Calculated properties

Cd$_6$S$_4$TeSe (space group R3, rhombohedral)
functional: PBEsol
D$_{calc}$: 5.262 g/cm^3
average nearest-neighbour interatomic distance: 2.550 Å
cell parameter a: 7.308 Å
unit-cell parameter c: 20.66 Å
avg. NN distance at the Cd site (4 neighbors): 2.588 Å

germanium selenide (GeSe), nanosheet, at the lattice parameters of GeTe
functional: PET-OMAD-S (machine-learned potential)
remark: without LO-TO splitting
ω$_{max}$(Γ): 228 cm^-1